Computed values

Within r²SCAN, the Sc$_8$C$_3$N(01$\bar{1}$5) surface [R$\bar{3}$m] (outermost layer 2 Sc, subsurface 2 C and, on the other side, outermost layer 2 Sc, subsurface CN) is found to have a mean surface excess energy per unit area of 1.42 J/m^2 and an isotropic part of the mean tensile surface stress of 1.1 N/m. A (20$\bar{2}$1)-oriented surface of zirconium ruthenium phosphide ZrRu$_6$P$_4$ [P$\bar{6}$m2] (outermost layer P, subsurface Ru and, on the other side, outermost layer P, subsurface 2 P) was studied in r²SCAN, where its mean surface excess energy per unit area equals 2.03 J/m^2 and its isotropic part of the mean tensile surface stress equals 2.7 N/m. Within r²SCAN, the Ti$_8$CN$_7$(100) surface [Fm$\bar{3}$m] (outermost layer Ti$_4$CN$_3$, subsurface Ti$_4$N$_4$ and, on the other side, outermost layer Ti$_4$N$_4$, subsurface Ti$_4$CN$_3$) is found to have a mean surface excess energy per unit area of 1.50 J/m^2 and an isotropic part of the mean tensile surface stress of 3.9 N/m. The (100) surface of Y3ScAg4 [P4/mmm] (ending in half a plane of Ag over Y3Sc) was studied in r²SCAN, where its mean surface excess energy per unit area equals 1.32 J/m^2 and its isotropic part of the mean tensile surface stress equals 0.8 N/m. Within r²SCAN, a (101)-oriented surface of silver copper oxide Ag$_2$Cu$_2$O$_3$ [I4$_1$/amd] (outermost layer O, subsurface Ag$_3$Cu and, on the other side, outermost layer 2 O, subsurface AgCu$_3$) is found to have a mean surface excess energy per unit area of 0.82 J/m^2, an empty surface state depth below E$_C$ of 0.45 eV and an isotropic part of the mean tensile surface stress of 1.3 N/m. The (100) surface of Mg6TiO8 [Fm-3m] (ending in O over Mg4O2 and, on the other side, ending in Mg2TiO4 over O) was studied in r²SCAN, where its mean surface excess energy per unit area equals 1.06 J/m^2, its occupied surface-state energy relative to the VBM equals 0.41 eV and its isotropic part of the mean tensile surface stress equals 2.5 N/m. A (110)-oriented surface of Sc-Rh-Zn compound ScRhZn$_4$ [F$\bar{4}$3m] (outermost layer ScRhZn$_2$, subsurface 2 Zn and, on the other side, outermost layer 2 Zn, subsurface ScRhZn$_2$) was studied in r²SCAN, where its mean surface excess energy per unit area equals 1.66 J/m^2 and its isotropic part of the mean tensile surface stress equals 1.4 N/m. Within r²SCAN, the (101) surface of HfTiCu2Sn4 [P4mm] (ending in half a plane of Sn over Sn and, on the other side, ending in half a plane of Sn over CuSn) is found to have a mean surface excess energy per unit area of 1.17 J/m^2 and an isotropic part of the mean tensile surface stress of 2.2 N/m. Within r²SCAN, a (100)-oriented surface of Ca-Ir-In-Ga compound CaIrIn$_2$Ga$_2$ [Pmma] (outermost layer Ga, subsurface In and, on the other side, outermost layer In, subsurface CaIrGa) is found to have a mean surface excess energy per unit area of 1.30 J/m^2 and an isotropic part of the mean tensile surface stress of 0.0 N/m. A (110)-oriented surface of mercury beryllium sulfide HgBeS$_2$ [Pna2$_1$] (outermost layer BeS, subsurface BeS and, on the other side, outermost layer S, subsurface Be) was studied in r²SCAN, where its mean surface excess energy per unit area equals 0.39 J/m^2 and its isotropic part of the mean tensile surface stress equals 0.2 N/m. Within r²SCAN, a (001)-oriented surface of Sr-Ir-In compound SrIrIn$_6$ [Pmma] (outermost layer Sr, subsurface 2 In and, on the other side, outermost layer In, subsurface 2 In) is found to have a mean surface excess energy per unit area of 0.83 J/m^2 and an isotropic part of the mean tensile surface stress of 1.3 N/m. A (11$\bar{2}$0)-oriented surface of Tm-Rh-Sn compound TmRhSn [P$\bar{6}$2m] (outermost layer 2 Sn, subsurface 3 Rh and, on the other side, outermost layer Sn, subsurface 2 Tm) was studied in r²SCAN, where its mean surface excess energy per unit area equals 1.50 J/m^2 and its isotropic part of the mean tensile surface stress equals 1.6 N/m. Within r²SCAN, the (11-20) surface of ErRhSn [P-62m] (ending in Sn over 2 Er and, on the other side, ending in 2 Sn over 3 Rh) is found to have a mean surface excess energy per unit area of 1.49 J/m^2 and an isotropic part of the mean tensile surface stress of 1.6 N/m. Within r²SCAN, the Cu$_2$ZnSnSeS$_3$(11$\bar{1}$) surface [P1] (outermost layer Cu, subsurface SnS$_2$ and, on the other side, outermost layer S, subsurface CuZn) is found to have a mean surface excess energy per unit area of 0.55 J/m^2 and an isotropic part of the mean tensile surface stress of 0.5 N/m. Within r²SCAN, a (10$\bar{1}$1)-oriented surface of Ta-Ru compound TaRu$_3$ [P$\bar{6}$m2] (outermost layer Ru, subsurface Ru and Ta and, on the other side, outermost layer Ru, subsurface Ta) is found to have a mean surface excess energy per unit area of 2.67 J/m^2 and an isotropic part of the mean tensile surface stress of 5.0 N/m. A (103)-oriented surface of silver beryllium tin sulfide Ag$_2$BeSnS$_4$ [I$\bar{4}$] (outermost layer S, subsurface Be and, on the other side, outermost layer Sn, subsurface S) was studied in r²SCAN, where its mean surface excess energy per unit area equals 0.57 J/m^2 and its isotropic part of the mean tensile surface stress equals 0.2 N/m. The (02-21) surface of Li(O2)4 [R-3m] (ending in O (out of 4 O) over O (out of 4 O) and Li and, on the other side, ending in 3 O (out of 4 O) over 3 O (out of 4 O) and Li) was studied in r²SCAN, where its mean surface excess energy per unit area equals 0.28 J/m^2 and its isotropic part of the mean tensile surface stress equals 0.1 N/m. Within r²SCAN, a (100)-oriented surface of Sr-Pd-Cu-Sn compound Sr$_2$Pd$_3$CuSn$_4$ [P$\bar{4}$m2] (outermost layer SrPd$_2$Sn$_2$, subsurface SrPdCuSn$_2$ and, on the other side, outermost layer SrPdCuSn$_2$, subsurface SrPd$_2$Sn$_2$) is found to have a mean surface excess energy per unit area of 0.87 J/m^2 and an isotropic part of the mean tensile surface stress of 1.2 N/m. Within r²SCAN, the (100) surface of Ti3SnO8 [P2] (ending in 2 O over 2 Ti and, on the other side, ending in 2 O over TiSn) is found to have a mean surface excess energy per unit area of 1.64 J/m^2 and an isotropic part of the mean tensile surface stress of -3.1 N/m. Within r²SCAN, a (001)-oriented surface of brezinaite (Cr$_3$S$_4$) (outermost layer S, subsurface Cr and, on the other side, outermost layer Cr, subsurface S) is found to have a mean surface excess energy per unit area of 1.05 J/m^2 and an isotropic part of the mean tensile surface stress of 0.8 N/m. Within r2SCAN+rVV10, a (11$\bar{2}$0)-oriented surface of Y-Ga-Bi compound Y$_6$GaBi$_2$ [P$\bar{6}$2m] (outermost layer Y, subsurface 2 Y and, on the other side, outermost layer 2 Y, subsurface GaBi$_2$) is found to have a mean surface excess energy per unit area of 1.08 J/m^2 and an isotropic part of the mean tensile surface stress of 0.9 N/m. A (001)-oriented surface of yttrium carbide Y$_3$C$_4$ [P4/mnc] (outermost layer 4 Y, subsurface C and, on the other side, outermost layer C, subsurface Y$_5$C$_4$) was studied in r²SCAN, where its mean surface excess energy per unit area equals 1.48 J/m^2 and its isotropic part of the mean tensile surface stress equals 2.7 N/m. Within r2SCAN+rVV10, the (101) surface of C12H24Br2FeN24O6 [P-1] (ending in H over HBr (out of HNBr), C, CH, 2 N (out of HN2), 3 N (out of 4 N) and N and, on the other side, ending in N (out of 4 N) over H (out of HN2), C, N (out of HNBr) and H) is found to have a mean surface excess energy per unit area of 0.33 J/m^2 and an isotropic part of the mean tensile surface stress of 0.3 N/m. Within r2SCAN+rVV10, the MgSnAsP(001) surface [Cc] (outermost layer a half layer of AsP, subsurface MgSn) is found to have a mean surface excess energy per unit area of 0.92 J/m^2, an occupied surface-state energy relative to the VBM of 0.41 eV, an empty surface state depth below E$_C$ of 0.38 eV and an isotropic part of the mean tensile surface stress of 1.0 N/m.